DFT results

Task: estimate the HSE06-D3(BJ)//r2SCAN+rVV10 result for the reaction O-H* + Ru(EtCp)2 → O-Ru(EtCp)* + EtCpH (first ligand exchange) on hydroxylated α-Al2O3(0001) with 15.3 bridging OH/nm² (surface cell area 1.37 nm²) (remark: not checked against measurements).
Answer: adsorption energy prior to reaction, negative for binding -1.17 eV, E_rxn (separated products vs. separated reactants) 1.34 eV, energy change from the separated reactants to the separated products, at the energetically preferred site found 1.27 eV and energy of the adsorbed products relative to the separated reactants, before desorption 2.16 eV

Q: What does RPBE on rescaled r2SCAN geometries give for an isolated 1.11 nm thick (111) slab of Ir (Fm-3m) (5-atomic-layer film with current flowing along [10-1] at 300 K) (remark: not checked against measurements)?
A: The ballistic Landauer conductance per unit width at μ − EF = -0.2 eV is 26.6 G₀/nm, the ballistic Landauer conductance per unit width at μ − EF = -0.1 eV is 27.4 G₀/nm, the ballistic Landauer conductance per unit width at μ − EF = +0.1 eV is 25.7 G₀/nm and the ballistic Landauer conductance per unit width at μ − EF = +0.2 eV is 23.6 G₀/nm.

Task: estimate the r2SCAN result for an O atom (bonded to 1 In and 2 Zn; 3.11 Å from the defect) at an O vacancy holding one H (charge +1; as H on metal; the missing O was bonded to 3 In; nearest metals In at 2.1 Å, In at 2.1 Å, In at 2.6 Å, In at 3.3 Å and Zn at 3.5 Å) in amorphous oxide with a metal composition of In:Ga:Zn = 2:1:2 (remark: not checked against measurements; a learned potential made the glass; without the cell's charged background, about 0.2 eV higher per unit of positive charge; with the core hole its sign may differ).
Answer: initial-state O 1s core-level binding energy shift relative to the O average in the defect-free film -0.08 eV and O 1s binding energy shift without final-state effects, relative to the same atom in the absence of the defect 0.05 eV

Task: estimate the r2SCAN-D4//ωB97X-D3(BJ) result for the gas-phase dissociative ionization e⁻ + IrFCl → IrF⁺ + Cl + 2 e⁻ (remark: not checked against measurements).
Answer: 0 K thermochemical threshold energy 13.76 eV

Task: estimate the rev-vdW-DF2 result for Fe on S's site in free-standing monolayer 2H-WS2 (remark: not checked against measurements).
Answer: energy to form the neutral defect with chemical potentials fixed at those of bcc Fe and α-S 4.30 eV

Task: estimate the optB88-vdW//rev-vdW-DF2 result for *AlI → *Al + *I on the mixed Al/Rh-terminated RhAl(110) surface (remark: this method puts whole depositions too far uphill).
Answer: energy change of the surface reaction, each species adsorbed on its own 0.09 eV

Task: estimate the ωB97M-V//ωB97X-D3(BJ) result for the gas-phase dissociative electron attachment e⁻ + IrCp(C2Me2)(CO) → Ir(C2Me2)(CO)⁻ + Cp (C2Me2: 2-butyne) (remark: not checked against measurements).
Answer: 0 K thermochemical threshold energy 2.25 eV

Q: What does r2SCAN give for a Ga atom (bonded to 5 O; 3.24 Å from the defect) at interstitial H (charge -1; as a hydroxyl; nearest metals In at 2.5 Å, In at 2.7 Å, Ga at 2.9 Å, In at 3.0 Å and Ga at 3.0 Å) in low-density amorphous InGaZnO4 (5.53 g/cm³) (remark: such values missed their lab check; a learned potential made the glass; it may ionize in a larger cell; metals trap two of the electrons, and in HSE06 such forms are almost never as stable as charge +1; the sign means little, as η is near 1)?
A: The ⁷¹Ga quadrupole coupling C_Q (eQV_zz/h) is 5.9 MHz and the asymmetry parameter η of the electric field gradient tensor is 0.98.

Task: estimate the r2SCAN result for H on C's site in C (Fd-3m) (neutral, 1 unpaired electron, H relaxed off the site).
Answer: smallest eigenvalue of the on-site force-constant matrix of H 5.6 eV/Å², intermediate principal on-site spring constant k_mid of hydrogen 6.1 eV/Å² and on-site force constant of H along the stiffest direction 32.3 eV/Å²

Q: What does ωB97M-V/SMD//B3LYP-D4 give for Si-Si bond oxidation by H2O2 in water (silicon cluster model SiH2(OH)-Si(SiH3)3) (extra explicit H2O: 3, etchant: 1 mol/L, reaction type: multistep oxidation) (remark: this method missed its lab check)?
A: The free energy of activation ΔG_act (25 °C, max. rise from reactants or any prior minimum) is 86.0 kJ/mol, the decadic logarithm of the Eyring–Polanyi rate per bond in s⁻¹ at 25 °C with etchant at 1 mol dm⁻³ is -2.3 and the dilute-limit log k at 25 °C (k = second-order Eyring rate constant per bond in M⁻¹ s⁻¹) is -2.3.

Task: estimate the r2SCAN result for the Na-Au-Sn compound Na2AuSn3 (P63/mmc) (r2SCAN-relaxed structure).
Answer: a-axis ρ₀λ figure of merit in the constant-mean-free-path approximation 70.4 ×10⁻¹⁶ Ω m², (ρ₀λ)_c, constant mean free path 76.9 ×10⁻¹⁶ Ω m² and constant-mean-free-path ρλ (harmonic mean over the three principal axes) 72.5 ×10⁻¹⁶ Ω m²

Q: What does PBEsol on r2SCAN+rVV10 geometries give for a freestanding (112)-oriented tetragonal ZrO2 (P42/nmc) thin film with a thickness of 8 cation layers (indices for (a, b, c) = (3.6, 3.6, 5.2) Å, 1 HCl(ads) per 37 Å² on each side) (remark: not checked against measurements; it may have no barrier to the lower form; sensitive to the arrangement of H; only metastable)?
A: The magnitude of the vacuum potential step across the slab is 0.23 eV.

Q: What does r2SCAN+rVV10 give for the P21/c monoclinic phase of Hf0.5Zr0.5O2 with Ca dopants at 3.12% of cation sites and charge-neutralizing O vacancies at 1.56% of sites (on a (111) polar-phase template at +3% epitaxial strain, in its own energetically favored orientation, one Zr16Hf15CaO63 quasirandom configuration)?
A: The mass density is 7.873 g/cc and the effective phonon frequency of the polar modes is 334 cm-1.

Task: estimate the r2SCAN result for the hydrogen interstitial in iridium silicide (IrSi) (Pnma) (most favorable site neglecting zero-point motion, H coordination: 2 Ir + 2 Si) (remark: rough, from a coarse k-mesh).
Answer: relaxation volume 2.9 Å³

Q: What does PBE0-D3(BJ)//ωB97X-D3(BJ) give for gaseous Rh(CO)2 (name: dicarbonylrhodium) (remark: not checked against measurements; a ground state's spin is unsure)?
A: The IP_ad is 7.86 eV.

Q: What does transition-state theory with Eckart tunneling on PBE0-D3(BJ)//ωB97X-D3(BJ) give for the homogeneous gas reaction NbBr5 + CH3 → NbBr4 + CH3Br (abstraction route) (remark: not checked against measurements)?
A: The common logarithm of the high-pressure limiting rate coefficient in cm³ molecule⁻¹ s⁻¹ at 100 °C is -12.6, the common logarithm of the high-pressure limiting rate coefficient in cm³ molecule⁻¹ s⁻¹ at 200 °C is -12.5, the common logarithm of the high-pressure limiting rate coefficient in cm³ molecule⁻¹ s⁻¹ at 300 °C is -12.5 and the common logarithm of the high-pressure limiting rate coefficient in cm³ molecule⁻¹ s⁻¹ at 400 °C is -12.4.

Q: What does PBE0-D3(BJ)//ωB97X-D3(BJ) give for the gas-phase dissociative electron attachment e⁻ + MgEt2 → MgEt⁻ + C2H5 (remark: not checked against measurements)?
A: The 0 K thermochemical threshold energy is 1.35 eV.

Q: What does ωB97M-V//PBE0-D3(BJ) give for the gas-phase reaction SiMe3(NHEt) → SiMe3(NH2) + C2H4 (remark: not checked against measurements)?
A: The Δ‡H at 298 K (one step) is 284.3 kJ/mol, the single-step barrier height in Gibbs free energy at 298 K and 1 bar is 286 kJ/mol, the single-step barrier height in Gibbs free energy at 500 K and 1 bar is 287 kJ/mol and the single-step barrier height in Gibbs free energy at 700 K and 1 bar is 288 kJ/mol.

Task: estimate the r2SCAN+rVV10 on rev-vdW-DF2 geometries result for an ordered monolayer of the sulfonic acid C10H5F17O3S (R-SO3H → RSO3* + ½ H2, R = 1H,1H,2H,2H-perfluorodecyl) on bare W(110) (3.54 molecules per nm², 1 per cell) (remark: not checked against measurements).
Answer: energy of reaction per attached molecule starting from the unfunctionalised substrate and the gas (negative if downhill) -3.47 eV and substrate work function before coating 5.02 eV

Task: estimate the r2SCAN result for Chevrel phase LiMo6Se8 (R-3) (r2SCAN structure).
Answer: mean Fermi velocity vF 1.70 ×10⁵ m/s

Task: estimate the HSE06 result for interstitial O near the a-Al2O3/a-InGa3Zn2O8 interface (0.9 Å into the amorphous InGa3Zn2O8 from interface 2, bonded to 1 Al + 1 Ga + 1 O at charge +2, bonded to 1 Ga + 1 In + 1 Zn at charge -2) (remark: one site in one model; the glass itself may hold the carrier; this method missed its lab check).
Answer: Fermi level above the amorphous InGa3Zn2O8 VBM at which charge states +2 and 0 have equal formation energy 0.80 eV, (+2/0) charge transition level below the CBM of amorphous InGa3Zn2O8 2.06 eV, Fermi level above the amorphous Al2O3 VBM at which charge states +2 and 0 have equal formation energy 0.42 eV and (+2/0) charge transition level below the CBM of amorphous Al2O3 5.01 eV

Q: What does RPBE//r2SCAN+rVV10 give for the reaction Hf* + 4 F* + CH3COOH(g) → Hf vacancy + HfF3(CH3COO)(g) + HF(g) at a top Hf atom (originally bonded to 6 F) on HfF4(100) facet (surface unit cell of 1.52 nm²) (remark: r2SCAN+rVV10 missed its lab check on which materials etch)?
A: The energy of the overall reaction per atom removed is 1.10 eV.

Task: estimate the r2SCAN on HSE06 geometries result for a lattice vacancy in diamond-cubic Ge (at the measured lattice, charge -2, spin 1, about C3v symmetry, nucleus: Ge with 3 Ge at 2.49 to 2.51 Å, with the most spin, mean of 3 alike) (remark: the ground state is unsure; probably depends on the cell's size; sensitive to the k-mesh; the isotropic part lacks core polarization).
Answer: ⁷³Ge Fermi contact hyperfine interaction -84.9 MHz and anisotropic ⁷³Ge hyperfine coupling constant b (A∥ = a + 2b) -4.45 MHz

Q: What does LDA give for polar orthorhombic (Pca21) ZrO2 with Mn on 6.25% of the cation sites and compensating vacancies on 3.12% of the O sites (stress-free, one quasi-random Zr30Mn2O62 cell, uniform polarization reversal through the tetragonal structure) (remark: not checked against measurements; probably an upper bound)?
A: The polarisation switching barrier is 22.9 meV per formula unit.